First-principles data

crystal  symmetry  system  functional  remark  result
Pb-doped Si (Fd-3m, 7.7×10²⁰ cm⁻³, 1.56 at.% substitutional Pb)  -  neutral dopants in a periodic supercell, undoped r2SCAN lattice parameters  r²SCAN  not checked against measurements  calculated band gap change due to dopant-induced lattice strain alone 0.019 eV
Hf2PbC MAX phase  -  geometry optimized at the r²SCAN level  LAK  -  Fermi velocity averaged over the Fermi surface 7.97 ×10⁵ m/s
amorphous phase of InGaZnO4 (270 K/ps quench)  -  O atom (bonded to 2 In and 2 Zn; 3.94 Å from the defect) at interstitial H (charge +1; as a hydroxyl; nearest metals Ga at 2.4 Å, Zn at 2.4 Å, Zn at 2.6 Å, Zn at 2.9 Å and Zn at 3.2 Å)  LAK on r2SCAN geometries  such values missed their lab check; a learned potential made the glass  C_Q (e²qQ/h) of ¹⁷O 3.03 MHz
amorphous SiO2 with 4.1 Si-CH3 per nm²  -  recoil ejection of Si(CH3)2 from the surface, Si(CH3)2 with 2 Si-O bonds to the surface given 15.83 eV of translational energy straight out along the normal, its Si starting 2.64 Å under the highest atom, single run in a 1.45 nm² cell at 0 K  r2SCAN molecular dynamics  a learned potential made the glass  surface-normal KE of Si(CH3)2 at 7.45 fs 13.73 eV; surface-normal KE of Si(CH3)2 at 15.94 fs 10.57 eV; surface-normal KE of Si(CH3)2 at 24.02 fs 8.06 eV; surface-normal KE of Si(CH3)2 at 35.1 fs 6.12 eV; surface-normal KE of Si(CH3)2 at 46.32 fs 5.61 eV; surface-normal KE of Si(CH3)2 at 57.96 fs 4.24 eV
H_i in a-Ga-Zn-O (Ga:Zn = 2:1)  -  168-atom supercell, sample 8, E_F at the CBM, referenced to ½H2  HISS  a learned potential made the glass; not checked against measurements; includes a lasting rearrangement of the glass  formation energy of a hydroxyl with two nearby trapped electrons at the most stable site in charge state -1 -0.20 eV
initially clean NiO(100) with 5.8 nm⁻² of O replaced, each by 2 Cl  -  reaction O(surface) + 2 HCl(g) → 2 Cl(surface) + H2O(g), lateral cell area of 1.38 nm²  RPBE//r2SCAN+rVV10  not checked against measurements; a rebuilt layer, which a real surface needn't reach  mean differential reaction energy over the range from zero to this coverage -1.12 eV; mean energy of reaction for raising the coverage from 2.9 per nm² to this value -1.09 eV
fluorinated monoclinic HfO2(-111) surface (18.3 F/nm²)  -  I atom (bonded to Hf of the surface) of reacted HfI4 (split into HfI3 (on F) and I (on Hf)), areal coverage of 0.76 per square nanometer  HSE06 ΔSCF on r2SCAN+rVV10 geometries  not checked against measurements; the surface is metastable, as it has a lower form; other products may be lower  I 3d5/2 binding energy minus that of I bonded to Hf in gaseous HfI4 -1.11 eV
β-Si3N4(0001) with OH and NH coverages of 6.0 and 6.0 nm⁻²  -  etch step (*N)2(*NH)Si(OH) + HF(g) + HF(g) → (*N)2(*NH)SiF + HF(g) + H2O(g) (HF replacing OH, with a second HF as the proton's relay), periodic slab with a lateral area of 1.50 nm²  r2SCAN+rVV10  the surface is metastable, as it has a lower form  ZPE correction to the reaction energy (separated reactants → separated products) 0.00 eV
reaction Ir(Me-amd)(CO)* → Ir(CO)* + Me-amd* on Si-terminated IrSi(011) (axes b < a < c)  -  Me-amd: N,N'-dimethylacetamidinate  rev-vdW-DF2  -  stretched Ir-N bond length in the TS geometry (bond breaking) 3.03 angstrom; modulus of the imaginary harmonic frequency of the transition structure on a rigid slab 33 cm-1; Bader charge on the adsorbate in the transition state (net) -1.25 e; zero-point energy correction to the forward activation energy 0.00 eV
gas-phase reaction AsH2(NEtMe) → AsH + HNEtMe  -  -  ωB97M(2)//PBE0-D3(BJ)  not checked against measurements  enthalpy change of the reaction at 298 K 128.8 kJ mol⁻¹
individual Mo ad-atom on Mo(110) whose topmost layer has one in four atoms replaced by Ta  -  -  r2SCAN+rVV10  the added element's arrangement is assumed  shortest interatomic distance to Mo at the equilibrium adsorption site (lowest in energy) 2.42 angstrom; adatom height at the lowest-energy site, relative to the outermost atom of the clean surface 1.75 angstrom; QTAIM (Bader) charge at the minimum-energy site -0.16 e; magnitude of the adatom's Hirshfeld magnetic moment (spin only) at the lowest-energy site 0.00 μB
clean Si(100)-p(2×2) surface with asymmetric dimers  -  F atom (bonded to Si of the surface) of reacted HF (split into F (on Si) and H (on Si)), areal coverage of 0.85 per square nanometer  r2SCAN+rVV10  other products may be lower  F–Si(surf) bond length 1.61 angstrom; vertical distance above the highest heavy atom of the adsorbate-free surface 1.2 angstrom
bare Cu(100) surface  -  ordered monolayer of the amine C8H19N (R-NH2 → RNH2*, R = octyl), packing density 3.94 molecules/nm², 1 per supercell  r2SCAN+rVV10 on rev-vdW-DF2 geometries  this kind of calculation missed its lab check; such changes were mostly too negative  ΔWF upon coating -2.44 eV
amorphous InGaZnO_x (In/Ga/Zn molar ratio 1/4/1)  -  O atom (bonded to 1 In, 2 Ga and 1 Zn; 3.49 Å from the defect) at interstitial H (charge +1; as a hydroxyl; nearest metals Ga at 2.5 Å, In at 2.7 Å, Ga at 2.8 Å, In at 3.1 Å and Ga at 3.2 Å)  LAK on r2SCAN geometries  such values missed their lab check; a learned potential made the glass  C_Q (e²qQ/h) of ¹⁷O -3.20 MHz
TiSi2  Fddd  randomly placed Ti atoms on Si sites, 6.2 per 100 lattice sites, or 9% of the Si sites  r2SCAN on PBEsol geometries  -  Fermi-level DOS per atom 0.48 states/(eV atom)
cubic AuAl2  Fm-3m, no. 225  V_Al–C complex, C coordinated by 4 Al and 1 Au, host Au displaced from the lattice sites  r²SCAN  rough, from a coarse k-mesh  Ω_rel -9.8 Å3
atomic H adsorbed on Al-terminated θ-CuAl2(001) precovered with 9.6 Cl per nm²  -  simulation cell of 1.46 nm² in the surface plane  RPBE//rev-vdW-DF2  the same calculation in rev-vdW-DF2 missed its lab check on clean surfaces; the surface itself rearranges; the layer has a lower arrangement that the search missed; may include a further rebuilding of the surface  formation energy referenced to gas-phase H2 -0.10 eV; change in adsorption energy relative to the clean surface (positive = weaker binding) -0.06 eV
elementary step cyclo[CH2CH2CH2CH2CH]* → cyclo[CH2CH2CH2CHCH]* + H* over Si-terminated RhSi(011) (MnP structure, lattice parameters b < a < c)  -  -  RPBE//rev-vdW-DF2  -  energy barrier for the surface reaction from the adsorbed initial state 1.24 eV
Cu/Rh(100) (single adatom)  -  -  PBEsol  the same calculation in r2SCAN+rVV10 missed its lab check on metal adatoms  energy of adsorption from the free atom (negative for stable adsorption) -3.922 eV
single gas-phase pair of neutral Li and Hf atoms  -  lowest electronic state found, relative to the separated-atom limit  scalar-relativistic LDA  not checked against measurements; lacks spin-orbit coupling, which matters here  interatomic potential at 0.7 Å 119.3 eV; interatomic potential at 0.8 Å 74.39 eV; interatomic potential at 0.9 Å 47.05 eV; interatomic potential at 1 Å 29.82 eV; interatomic potential at 1.1 Å 18.92 eV; interatomic potential at 1.2 Å 12.05 eV
orthorhombic Cu3Al  Pmmn, no. 59  Cu_i defect, in the setting with a < b  RPBE  not checked against measurements  E_f,eff (300 °C, stoichiometric composition) 2.84 eV
the gas-phase dissociative electron attachment e⁻ + Mo(C6H6)(CO)3 → Mo(CO)3⁻ + C6H6  -  -  r2SCAN-D4//ωB97X-D3(BJ)  not checked against measurements  minimum energy thermochemically required for the reaction at 0 K 1.14 eV
bare Ru(0001) surface  -  ordered monolayer of the phosphonic acid C4H11O3P (R-PO(OH)2 → RPO3* + H2, R = butyl)  rev-vdW-DF2  this kind of calculation missed its lab check  packing density with the lowest energy per molecule among 3.17, 3.97 and 4.54 3.97 molecules/nm²
bare, unpassivated (110) NiAl  -  N atom (in H7NSi3; bonded to 3 Si, and to Al of the surface) of reacted trisilylamine (split into H7NSi3 (on Al and Ni) and 2 × H (on Ni)), areal coverage of 1.08 per square nanometer  RPBE ΔSCF on r2SCAN+rVV10 geometries  its lab check passed, but had no case like this; other products may be lower  binding energy E_b of the nitrogen 1s level with respect to the Fermi energy after calibration to one experimental line 397.74 eV